[PET-MAD (a learned potential)] Te hopping along Si²⁺-O-Si³⁺ at a Si(110)/SiO2 interface, model C (across 28: Si-O-Si 144°) at +3.0% strain: hop reaction energy (EFS − EIS) = 0.852 eV, migration barrier = 1.21 eV
[HSE06] N migration along O-Si⁴⁺-S (S substituting for O) at the Si(111)/SiO₂ interface (model A, around site 2, Si-O-Si angles 117° and 120°): hop reaction energy (EFS − EIS) = -1.42 eV, migration barrier = 2.40 eV
[PET-MAD (a learned potential)] B hopping along Si²⁺-N(for O)-Si²⁺ at a Si(001)/SiO2 interface, model A (across 14: Si-O-Si 142°) at +5.0% strain: hop reaction energy (EFS − EIS) = -0.0369 eV, migration barrier = 1.76 eV
[HSE06] P migration along Si⁴⁺-O-Si⁴⁺ in amorphous SiO₂ (model A, across site 2, Si-O-Si angle 123°): hop reaction energy (EFS − EIS) = -0.0384 eV, migration barrier = 1.34 eV
[PET-MAD (a learned potential)] O hopping along CH2(for O)-Si⁴⁺-O at a Si(001)/SiO2 interface, model A (around 21: Si-O-Si 144° and 139°): hop reaction energy (EFS − EIS) = 3.80 eV, migration barrier = 4.16 eV
[PET-MAD (a learned potential)] B jump along the Si(1+)-O-Si(2+) bridge at a roughened Si(001)/SiO₂ interface (across 19: 146° Si-O-Si angle): hop reaction energy (EFS − EIS) = 0.112 eV, migration barrier = 0.747 eV
[PET-MAD (a learned potential)] C diffusion hop along (NH)_O–Sn_Si–(NH)_O in Si(001)/SiO₂ interface model A at a strain of -3.0% (Sn on the Si⁴⁺ site, around site 4, ∠Si–O–Si = 126° and 162°): hop reaction energy (EFS − EIS) = 1.41 eV, migration barrier = 2.81 eV
[PET-MAD (a learned potential)] Ga hopping along O-Y(for Si⁴⁺)-O at a Si(110)/SiO2 interface, model C (around 2: Si-O-Si 123° and 140°) at +5.0% strain: hop reaction energy (EFS − EIS) = 0.098 eV, migration barrier = 0.146 eV
[PET-MAD (a learned potential)] S hop along Si2+–O–Si4+ (Si(001)/SiO₂ interface, model B, crossing 21, θ(Si–O–Si) = 150°, ε = +5.0%): hop reaction energy (EFS − EIS) = 0.290 eV, migration barrier = 1.04 eV
[PET-MAD (a learned potential)] Si diffusion across the Si⁴⁺-O-Si⁴⁺ bridge in amorphous SiO₂ at a strain of +8.0% (model B, site 48, Si-O-Si bond angle 164°): hop reaction energy (EFS − EIS) = 0.011 eV, migration barrier = 0.269 eV
[HSE06 (CP2K, on relaxed structures)] B hopping along Sn(for Si⁰)-Ge(for Si³⁺)-O at a Si(110)/SiO2 interface, model A (entry 1: Si-Si 2.33 Å, Si-O-Si 125°): hop reaction energy (EFS − EIS) = -1.62 eV, migration barrier = 0.796 eV
[PET-MAD (a learned potential)] calcium diffusion via O-Si⁴⁺-O around site 1 in amorphous SiO₂ model A (Si-O-Si bond angles of 119° and 138°): hop reaction energy (EFS − EIS) = -0.00317 eV, migration barrier = 0.649 eV
[PET-MAD (a learned potential)] O→Si⁴⁺→P hop of Li around site 37 in a-SiO₂ model E (P on the O site, Si-O-Si bond angles of 121° and 139°): hop reaction energy (EFS − EIS) = 0.428 eV, migration barrier = 0.676 eV
[PET-MAD (a learned potential)] S hopping along Ge(for Si⁰)-Si¹⁺-O at a Si(110)/SiO2 interface, model C (entry 45: Si-Si 2.39 Å, Si-O-Si 141°): hop reaction energy (EFS − EIS) = 1.32 eV, migration barrier = 1.62 eV
[PET-MAD (a learned potential)] C hopping along Si⁴⁺-N(for O)-Si⁴⁺ in amorphous SiO2, model G (across 21: Si-O-Si 130°): hop reaction energy (EFS − EIS) = -0.0251 eV, migration barrier = 1.39 eV
[PET-MAD (a learned potential)] O hopping along Si³⁺-O-Si⁴⁺ at a Si(001)/SiO2 interface, model B (across 25: Si-O-Si 153°) at +7.5% strain: hop reaction energy (EFS − EIS) = 0.000122 eV, migration barrier = 1.90 eV